First-principles data

bixbyite yttria, Cl atom occupying an O lattice site, net spin 0 μB at charge +1 and 1 μB at charge 0 | r²SCAN (remark: the host also self-traps holes; such barriers missed their lab check, and real ones can be far lower) | hole capture barrier E_b (classical, CCD, initial charge state q = 0) 1.90 eV
gas-phase protonolysis TS for RhCl3 + (CH3)3CNH2 → Rh((CH3)3CNH)Cl2 + HCl, triplet path | ωB97X-D3(BJ) | interatomic distance R(Rh-Cl) of the cleaving bond 2.55 Å | bond order (Mayer) of the Rh–Cl bond undergoing cleavage 0.45 | interatomic distance R(H-N) of the cleaving bond 1.79 Å | bond order (Mayer) of the H–N bond undergoing cleavage 0.08 | forming Rh–N bond length 1.93 Å | Mayer bond order of the forming Rh-N bond 0.90
InAlP2 (space group P-4m2), interstitial As | r2SCAN with HSE06 band edges (remark: a lower state may be missing; a further charge may be stable) | lowest charge state that is stable -1 e
H3PO4-induced splitting of Si(OH)3-OSiH3 (SiO2 model cluster) at its Si–O bond under aqueous conditions, no further explicit waters, etchant at 1 mol/L, associative path | r2SCAN-D4/SMD//B3LYP-D4 (remark: this method missed its lab check) | largest free energy barrier at 25 °C measured from the reactants or any preceding minimum 72.5 kJ/mol | log10 of the Eyring rate constant per bond (s⁻¹) at 25 °C and 1 M etchant 0.1
F loss from AlF3* to give AlF2* and F* on the Al-terminated (110) facet of Al3Ta already carrying 8.6 C adatoms per nm², 1.4 nm² cell | harmonic transition-state theory on optB88-vdW//rev-vdW-DF2 (remark: the same calculation in rev-vdW-DF2 missed its lab check on clean surfaces' barriers; the surface itself rearranges; the layer rearranges into a lower form than its reference; the layer has a lower arrangement that the search missed; counts from the reactant's rearranged layer; the top may be too high, as its layer is in a higher form than the reactant's; may include a further rebuilding of the surface) | log10 of the forward rate coefficient in s⁻¹ at 200 °C 7.4 | log10 of the forward rate coefficient in s⁻¹ at 300 °C 8.4 | log10 of the forward rate coefficient in s⁻¹ at 400 °C 9.2
4H-silicon carbide (space group P63mc, #186), complex formed by a C-on-Si antisite defect and a S atom occupying a C lattice site, 4H polytype, charge +1, Cs symmetry, atom: the defect's C, with 3 C as neighbours | r²SCAN | ω_E (stiffest axis, all other atoms clamped) 783 cm⁻¹ | Einstein-oscillator wavenumber ν̃_E for one atom vibrating along its second-stiffest axis in an otherwise rigid lattice 765 cm⁻¹ | single-atom vibrational frequency in the softest direction with all other atoms frozen 475 cm⁻¹
H2O* → OH* + H* on acac-precovered Ru(10-15) (1.8 acac/nm²), 1.69 nm² cell, acac: acetylacetonate | harmonic transition-state theory on r2SCAN+rVV10//rev-vdW-DF2 (remark: the same calculation in rev-vdW-DF2 missed its lab check on clean surfaces' barriers; any barrier to entering the layer is left out) | log10(reaction probability per collision from the gas) at 300 °C, site blocking by the layer ignored -0.5
HfCp(NMe2)3 adsorbed on bare In0.5Ga0.5As(110), coverage 0.51 per nm², intact | ωB97M-V//r2SCAN+rVV10 (remark: the same calculation in r2SCAN+rVV10 missed its lab check; the alloy is an ordered stand-in) | binding energy to the surface (negative if bound) -1.63 eV